Computed values

the short-circuited TiN(111)/wz-Al0.67Sc0.33N(0001)/TiN(111) heterostructure with each electrode terminated by its Ti plane (8 cation planes thick, ordered alloy with zigzag chains of the rarer cation, rock-salt TiN strained to fit the film, abrupt single-domain model, polarized from bottom to top, with one N vacancy in the layer of cation plane 3 from the bottom, one per 55 Å², neutral cell, planes counted from the interface that the polarization points away from) was studied in r²SCAN+rVV10 (remark: not checked against measurements; the electrode is strained by up to 5.6%), where its Fermi-level density of states of cation layer 1 equals 0.052 per eV per cation, its Fermi-level density of states of cation layer 2 equals 0.017 per eV per cation, its Fermi-level density of states of cation layer 3 equals 0.0040 per eV per cation, its Fermi-level density of states of cation layer 4 equals 0.00023 per eV per cation, its Fermi-level density of states of cation layer 5 equals 0.00019 per eV per cation and its Fermi-level density of states of cation layer 6 equals 0.00087 per eV per cation.